Simulation summary

Task: estimate the rev-vdW-DF2 result for the band of the bend of OH bonded to Si (mixed with the rock of CH3 bonded to Si; Si-O stretch of OH bonded to Si; 2 modes per cell) at the reacting site after the step O-H* + SiMe3(NMe2) → O-SiMe3* + HNMe2 on alpha-cristobalite SiO2 (101) surface carrying 4.9 × 10¹⁴ single silanols/cm² (1.6 nm² cell) (remark: not checked against measurements; the product may have lower forms).
Answer: infrared intensity (per cell, field normal to the surface) 220 km/mol